Simulation summary

At the HSE06 on r2SCAN geometries level, Al interstitial at the Si-core 90° basal Shockley partial dislocation in SiC in #186 (4H polytype, Burgers vector 1/3⟨1-100⟩, line along ⟨11-20⟩, glide plane (0001), core structure: glide set, with the double-period reconstruction, one defect per 12.3 Å of line) (remark: not checked against measurements) shows a +1/0 charge-state transition energy in the bulk crystal, away from the dislocation, referenced to the bulk valence band edge of 3.12 eV.
At the r²SCAN level, In_Si at the perfect screw dislocation in Si in #227 (Burgers vector 1/2⟨110⟩, line along ⟨110⟩, core structure: glide set, reconstructed with a double period, one defect per 15.4 Å of line) (remark: not checked against measurements) shows a Fermi level above the bulk VBM at which the defect at the core changes between charge states 0 and -1 of 0.26 eV and a 0/-1 charge-state transition energy in the bulk crystal, away from the dislocation, referenced to the bulk valence band edge of 0.07 eV.